Simulation summary

When a loss peak (mostly the bend of OH bonded to Si) in the infrared difference spectrum (after less before, reacting groups only, field normal to the surface, 20 cm-1 line width) of the step Ta-O-H* + HfCl4 → Ta-O-HfCl3* + HCl (earlier: TaCl5 binds at O-H and loses Cl as HCl, then H2O replaces the grafted group's Cl with OH, releasing HCl (four times)) on α-cristobalite SiO$_{2}$(101) with a single-silanol density of 4.9 nm⁻² (1.6 nm² surface cell) is calculated with r²SCAN+rVV10 (remark: not checked against measurements; the product may have lower forms), the lost infrared intensity, normalised to one cell and quoted for a single line of matching height is 40 km/mol.